Within PBEsol, VSi3C4 (P3m1) (on the lattice of NbSi3C4) is found to have an avg. NN distance rNN of 1.927 Å and a mean distance between the vanadium site and the 4 closest atoms of 1.994 Å.
Within LDA, tetragonal In3As2Sb (I-4m2, No. 119) is found to have a volume of 29.6 Å3/atom.
Within LAK, a nanosheet of PbP is found to have a valence band maximum below the vacuum level of 5.64 eV.
Within HSE06@PBE, tetragonal HfZrO4 (I4_1/a, No. 88) is found to have a calculated lowest direct band-gap energy E_dir of 6.277 eV.